{"formula": "V₃Sr₅O₁₂F", "sg": "P6₃/m, no. 176", "xc": "DFT-r2SCAN", "percent change of axes for 1 percent of volume (a)": 0.39, "percent change of axes for 1 percent of volume (c)": 0.23}
{"formula": "SeS", "sg": "C2", "xc": "r2SCAN+rVV10", "percent change of axes for 1 percent of volume (a)": 0.33, "percent change of axes for 1 percent of volume (b)": 0.47, "percent change of axes for 1 percent of volume (c)": 0.20}
{"formula": "IrP₂", "sg": "P2₁/c, no. 14", "xc": "DFT-r2SCAN", "percent change of axes for 1 percent of volume (a)": 0.36, "percent change of axes for 1 percent of volume (b)": 0.30, "percent change of axes for 1 percent of volume (c)": 0.31}
{"formula": "Ba₂SiSe₄", "sg": "P2₁/m, no. 11", "xc": "r2SCAN+rVV10", "percent change of axes for 1 percent of volume (a)": 0.49, "percent change of axes for 1 percent of volume (b)": 0.31, "percent change of axes for 1 percent of volume (c)": 0.14}
{"formula": "TaTiO₄", "sg": "I4₁md, no. 109", "xc": "r2SCAN+U", "percent change of axes for 1 percent of volume (a)": 0.33, "percent change of axes for 1 percent of volume (c)": 0.34}
{"formula": "rhombohedral Cr₂S₃", "xc": "DFT-r2SCAN", "percent change of axes for 1 percent of volume (a)": 0.30, "percent change of axes for 1 percent of volume (c)": 0.40}
{"formula": "Cr₃MnMg₂S₈", "sg": "R3̄m, no. 166", "xc": "DFT-r2SCAN", "remark": "In frozen waves, with the same functional and other k-points, the mode nearest to the one at 107 cm⁻¹ lies at 118, so that frequency is doubtful", "percent change of axes for 1 percent of volume (a)": 0.33, "percent change of axes for 1 percent of volume (c)": 0.35}
{"formula": "SnFeSbO₆", "sg": "P4₂nm, no. 102", "xc": "r2SCAN+U", "percent change of axes for 1 percent of volume (a)": 0.40, "percent change of axes for 1 percent of volume (c)": 0.19}